formula & space group & case & method & remark & result \\
\hline
SnSi7 & Cm & - & DFT-PBEsol & without LO-TO splitting & highest-frequency Γ mode without LO–TO splitting 499 cm-1 \\
fct iron platinum & - & P = 12 GPa & MACE-MPA-0 (machine-learned potential) & without LO-TO splitting & highest-frequency Γ mode without LO–TO splitting 241 cm-1 \\
BaSrAuBi & F-43m & - & DFT-HSE06 & - & bulk modulus B$_{0}$ 34 GPa \\
Ag2Te2Se & C2/m & - & DFT-PBEsol & - & lattice constant a 7.213 Å; lattice parameter b 4.081 Å; lattice constant c 8.909 Å; mass density 7.240 g/cm³; nearest-neighbor distance averaged over all atoms 2.753 Å; β angle of the conventional unit cell 105.9 deg \\
NbPd$_{2}$Al & P4/mmm & P = 6 GPa & DFT-HSE06 & - & theoretical bandgap 0.00 eV \\
Hf3TiCN2 & I4mm & - & MACE-MPA-0 (machine-learned potential) & - & formation energy from the elements -1.35 eV/atom \\
Ti$_{2}$Al & Immm & - & rSCAN & - & theoretical bandgap 0.00 eV \\
Nb$_{2}$Pd & I4/mcm & - & optB86b-vdW & - & mean atomic volume 17.3 A^3/atom \\
Li$_{2}$CdSiSe$_{2}$STe & Cm & (001) in-plane biaxial strain of +2.4%, no out-of-plane cell relaxation & DFT-r2SCAN & - & E$_{strain}$ 7.693 meV atom⁻¹; average in-plane stress (σ$_{xx}$ + σ$_{yy}$)/2 (tensile > 0) 1.993 GPa \\
TaRuSb & F$\bar{4}$3m & uniaxially strained by +3.6% along [001] & DFT (LDA) & - & E$_{strain}$ 13.74 meV atom⁻¹; uniaxial stress (tension positive) 6.678 GPa \\
Zr$_{6}$RhNi & Pm$\bar{3}$ & - & PBEsol+DMFT & - & largest paramagnetic-state d-shell local moment at long times 0.053 μ_B; maximum equal-time d-shell moment 1.247 μ_B; quasiparticle mass renormalization 1.038 \\
InGa3N3As & P3m1 & - & WC & doubtful: it includes the strain energy of another functional's geometry & formation energy from the elements -0.11 eV/atom \\
Sc$_{5}$Pd & C2/m & - & DFT-PBEsol & - & mean atomic volume 21.5 A^3/atom \\
ordered Na$_{0.5}$K$_{0.5}$CdAs & P4mm & - & WC & - & mean atomic volume 25.0 A^3/atom \\
CuAgZnSiSTe$_{3}$ & P1 & (001) in-plane biaxial strain of +1.6%, no out-of-plane cell relaxation & MACE-MPA-0 (machine-learned potential) & - & lowest ω$_{opt}$(Γ) (< 0 if imaginary) 45.06 cm-1 \\
ordered Hg$_{0.25}$Zn$_{0.75}$S$_{0.5}$Te$_{0.5}$ & R3m & - & Stillinger-Weber (force field) & without LO-TO splitting & highest-frequency Γ mode without LO–TO splitting 438 cm-1 \\